First-principles data

monoclinic Tl$_3$PbBi [C2/m], (102) surface plane
functional: r2SCAN+rVV10
work function φ: 3.75 eV

monoclinic ScRe$_2$O$_6$ [P2$_1$/c], (010) surface plane
functional: r2SCAN+rVV10
work function φ: 5.67 eV

hexagonal ZrSn$_2$ [P6$_2$22], (11$\bar{2}$0) surface plane
functional: DFT-r2SCAN
work function φ: 3.93 eV

B2C2Er [P4/mbm], (001) surface
functional: DFT-r2SCAN
work function φ: 3.45 eV

Pd5Al2Si [Pbam], (201) surface
functional: DFT (LDA)
work function φ: 5.11 eV

tetragonal Ti$_2$Si [I4/mcm], (001) surface plane
functional: DFT-PBEsol
work function φ: 4.48 eV

tetragonal Cu$_2$SBr [I$\bar{4}$2d], (110) surface plane
functional: r2SCAN+rVV10
work function φ: 5.70 eV

tetragonal TiPd$_5$Ge [P4/mmm], (112) surface plane
functional: DFT-r2SCAN
work function φ: 4.97 eV